Relaxed structures from a DFT study of the aqueous oxidation of the Ge-Sn bond of GeF3-SnH3 (a cluster model of GeSn) by H2O2; 3 further explicit waters, multistep oxidation

They can include metastable forms and fragments. Learned potentials proposed many of the starting structures.

An intermediate (3 F, 1 Ge, 11 H, 5 O and 1 Sn atoms, singlet), relaxed in B3LYP-D4 in a continuum of water:
21
pbc="F F F"
F 2.638 0.758 -1.687
Ge 0.963 -0.162 -1.511
F 1.162 -0.729 -3.203
F -0.845 -0.773 -1.59
Sn 1.756 -1.585 0.558
O 0.123 1.516 -1.556
O 0.98 2.681 -1.65
O -1.314 2.176 0.618
O -1.396 0.19 2.123
O -2.016 -1.697 0.59
H 1.578 -0.585 1.93
H 0.778 -2.978 0.655
H 3.395 -1.965 0.274
H -0.824 1.921 -0.209
H 1.878 2.275 -1.701
H -1.364 1.044 1.49
H -2.205 2.433 0.332
H -0.49 0.037 2.448
H -1.65 -0.634 1.516
H -1.544 -2.508 0.84
H -1.602 -1.413 -0.264

An intermediate (3 F, 1 Ge, 11 H, 5 O and 1 Sn atoms, singlet), relaxed in B3LYP-D4 in a continuum of water:
21
pbc="F F F"
F -0.783 -1.732 1.89
Ge -0.876 -0.018 1.312
F -0.916 0.546 3.083
F 0.877 0.436 1.256
Sn -3.021 1.299 0.469
O -0.803 -0.59 -0.597
O 0.273 -1.328 -1.255
O 1.795 0.349 -2.195
O 1.255 -2.882 0.488
O 1.834 2.352 -0.446
H -2.469 2.47 -0.641
H -3.695 2.013 1.866
H -4.083 0.177 -0.25
H 0.714 -1.973 -0.563
H 0.985 -0.584 -1.633
H 2.7 0.005 -2.272
H 1.851 1.146 -1.59
H 0.598 -2.721 1.196
H 1.146 -3.813 0.237
H 1.451 1.816 0.278
H 1.168 3.032 -0.637

An intermediate (3 F, 1 Ge, 11 H, 5 O and 1 Sn atoms, singlet), relaxed in B3LYP-D4 in a continuum of water:
21
pbc="F F F"
F 0.668 -0.271 -2.255
Ge -0.622 -1.182 -1.39
F -0.609 -2.537 -2.599
F -2.094 -0.446 -2.078
Sn -0.257 -2.363 0.984
O -0.411 0.586 1.214
O -0.69 0.906 -0.158
O 3.047 0.334 -0.924
O -3.07 2.028 -0.014
O 2.088 1.393 1.394
H -0.239 -3.993 0.46
H -1.613 -2.022 1.946
H 1.256 -1.87 1.572
H 0.531 0.928 1.313
H -1.605 1.323 -0.102
H 3.516 -0.501 -0.768
H 2.246 0.082 -1.426
H -3.736 1.423 0.35
H -3.074 2.79 0.589
H 2.487 1.035 0.559
H 2.184 2.356 1.331

An intermediate (3 F, 1 Ge, 11 H, 5 O and 1 Sn atoms, singlet), relaxed in B3LYP-D4 in a continuum of water:
21
pbc="F F F"
F -2.328 -0.495 -2.649
Ge -3.411 -0.289 -1.121
F -2.41 1.217 -0.569
F -2.324 -1.444 -0.107
Sn 1.231 0.899 1.249
O -0.122 2.3 -1.302
O 0.891 1.333 -0.989
O 1.811 0.446 3.5
O 0.142 -2.517 -0.429
O 0.357 -0.668 -2.432
H 2.276 -0.353 0.791
H -0.4 0.571 1.552
H 1.82 2.469 1.474
H -0.967 1.866 -1.006
H 0.688 0.51 -1.605
H 1.349 1.001 4.152
H 1.651 -0.471 3.783
H -0.751 -2.163 -0.218
H 0.705 -2.23 0.307
H 0.396 -1.402 -1.767
H -0.606 -0.583 -2.617

An intermediate (3 F, 1 Ge, 11 H, 5 O and 1 Sn atoms, singlet), relaxed in B3LYP-D4 in a continuum of water:
21
pbc="F F F"
F -2.296 -0.071 1.727
Ge -2.597 -1.79 0.964
F -1.645 -1.297 -0.59
F -1.038 -2.481 1.758
Sn -0.862 2.5 -2.088
O 0.461 -0.05 -1.564
O 0.419 1.268 -0.97
O 2.636 -1.254 -0.333
O 0.061 0.948 1.522
O 1.317 -1.161 2.035
H -2.351 1.685 -1.993
H -0.714 3.924 -1.172
H -0.121 2.495 -3.618
H -0.323 -0.512 -1.164
H 0.642 0.103 1.773
H 2.789 -2.124 -0.73
H 1.851 -1.303 1.21
H 0.205 1.107 0.51
H -0.886 0.639 1.622
H 1.903 -0.855 -0.857
H 0.549 -1.77 1.958
